Computed values

We ran CCSD(T)//ωB97X-D3(BJ) on the gas-phase EI fragmentation H2O + e⁻ → [OH]⁺ + H + 2e⁻ (remark: not checked against measurements) and found that its thermodynamic threshold energy at 0 K is 17.96 eV. We ran B2GP-PLYP-D3(BJ)//ωB97X-D3(BJ) on the dissociative attachment process e + AlHCl → H⁻ + AlCl in the gas phase (remark: not checked against measurements) and found that its thermodynamic threshold energy at 0 K is 0.96 eV.